[r2SCAN meta-GGA] InTa2Se2S2 (Imm2): compression modulus = 49 GPa
[r2SCAN meta-GGA] rhombohedral Li3Rh2In3 (R3m): compression modulus = 88 GPa
[r2SCAN meta-GGA] orthorhombic MgTiN2 (Pnma): compression modulus = 174 GPa
[r2SCAN meta-GGA] triclinic Ga24MoB7N32 (P1): compression modulus = 198 GPa
[r2SCAN meta-GGA] orthorhombic Na7Sr8Mn8CuH48 (Imm2): compression modulus = 35 GPa
[r2SCAN meta-GGA] tetragonal Ba2CuIrO6 (I4/m): compression modulus = 123 GPa
[DFT-LDA] hexagonal Ni2Si3 (P6_3/mmc): compression modulus = 183 GPa
[r2SCAN meta-GGA] tetragonal La2Cu2Sn (P4/mbm): compression modulus = 63 GPa
[r2SCAN meta-GGA] orthorhombic Hf3GaN (Cmcm): compression modulus = 170 GPa
[DFT (PBEsol)] CaMgSb (P4/nmm): compression modulus = 42 GPa
[DFT-LDA] triclinic Sc15In16VS48 (P1): compression modulus = 41 GPa
[r2SCAN meta-GGA] triclinic La2B4O9 (P-1): compression modulus = 142 GPa
[DFT (PBEsol)] hexagonal ScZr2N (P6_3/mmc): compression modulus = 113 GPa
[r2SCAN+rVV10] Hg2SeS (R3m): compression modulus = 57 GPa
[r2SCAN meta-GGA] 2H-AuAlO2: compression modulus = 195 GPa
[DFT (PBEsol)] cubic CoPd3Si8 (Pm-3m): compression modulus = 148 GPa
[r2SCAN meta-GGA] cubic Tl3NbSe4 (I-43m): compression modulus = 23 GPa
[r2SCAN+rVV10] Ca3MgSe4 (P4/mmm): compression modulus = 56 GPa
[r2SCAN meta-GGA] rhombohedral Sc4N3 (R-3m): compression modulus = 143 GPa
[r2SCAN meta-GGA] trigonal ScSiSe3 (P-31m): compression modulus = 22 GPa
[r2SCAN meta-GGA] rhombohedral NbSe7F48 (R-3): compression modulus = 6 GPa
[r2SCAN meta-GGA] tetragonal MoSi (P4/nmm): compression modulus = 234 GPa
[r2SCAN meta-GGA] monoclinic Pt11InGe24 (P2/m): compression modulus = 109 GPa
[r2SCAN+rVV10] triclinic K3Ge(OH)S3·H2O (P-1): compression modulus = 23 GPa